the aqueous cleavage of the Si-H bond of Si(GeH3)F2-H (a cluster model of SiGe) by F⁻, 3 further explicit waters, etchant at 1 mol/L, associative path
functional: DLPNO-CCSD(T)/CBS//B3LYP-D4 plus ωB97M-V/SMD solvation
remark: this method missed its lab check
overall free-energy barrier ΔG‡ (25 °C, largest climb from the reactants or any earlier minimum): 91.5 kJ/mol
log10 of the per-bond transition state theory rate in s⁻¹ at 25 °C in 1 M etchant: -3.2